A Zn atom (bonded to 4 O at 1.87 to 2.18 Å) in low-density amorphous InGaZnO₄ (4.75 g/cm³) (pristine structure from quench run 2) was studied in r2SCAN with semicore states (remark: such values missed their lab check; a learned potential made the glass), where its quadrupole coupling C_Q of ⁶⁷Zn equals 32.6 MHz.